Simulation summary

Task: estimate the r²SCAN ΔSCF on r²SCAN+rVV10 geometries result for a surface S atom (bonded to H and Ge, and to In of the adsorbate; 0.2 Å below the adsorbate-free surface's top heavy atom) beside the adsorbed product of the step S-H* + InMe3 → S-InMe2* + CH4 on SH/H-terminated Ge(100)-(2×1) (one of each per dimer, all SH on the same side of the dimer row) (coverage 0.78 × 10¹⁴ cm⁻²) (remark: its lab check passed, but had no case like this; the product may have lower forms).
Answer: S 2p3/2 BE (vs. E_vac of the adsorbate-free surface, one-point calibration to experiment) 167.85 eV

Task: estimate the PBEsol ΔSCF on r²SCAN+rVV10 geometries result for an S atom (bonded to 2 Si of the surface) of adsorbed atomic S on Si(111), with one H on each top Si atom (coverage 0.87 per nm²) (remark: its lab check passed, but had no case like this; at best metastable, as a reacted form is lower; a bond of the surface opens).
Answer: S 2p3/2 BE (vs. E_vac of the adsorbate-free surface, one-point calibration to experiment) 166.34 eV

Task: estimate the r²SCAN ΔSCF on r²SCAN+rVV10 geometries result for an S atom (bonded to 2 H, and to Hf of the surface; donating an H bond to O) of intact adsorbed H2S on fluorinated monoclinic HfO2(001) with 7.6 × 10¹⁴ bridging F atoms/cm² (coverage 0.95 × 10¹⁴ cm⁻²) (remark: its lab check passed, but had no case like this; one of several forms of this termination; the surface is metastable, as it has a lower form).
Answer: S 2p3/2 BE (vs. E_vac of the adsorbate-free surface, one-point calibration to experiment) 169.86 eV